Calculated properties

- cyclo[C(CHCH)CHCHCHCHCH]* + O* → cyclo[C(CHC)CHCHCHCHCH]* + OH* on Mo(111): harmonic transition-state theory on optB88-vdW//rev-vdW-DF2 (remark: the same calculation in rev-vdW-DF2 missed its lab check on barriers) log10 of the site-normalized forward rate constant in s⁻¹ at unit coverages, 200 °C 7.2, log10 of the site-normalized forward rate constant in s⁻¹ at unit coverages, 300 °C 8.3, log10 of the site-normalized forward rate constant in s⁻¹ at unit coverages, 400 °C 9.1, log10(k_rev/s⁻¹) at 300 °C, per site at unit coverages 8.7
- amorphous indium gallium zinc oxide with an atomic ratio of In:Ga:Zn = 1:3:2, Zn atom (bonded to 4 O at 1.96 to 2.02 Å), pristine, quenched model 2: HSE06 on r²SCAN geometries (remark: such values missed their lab check; a learned potential made the glass) C_Q(⁶⁷Zn) 13.5 MHz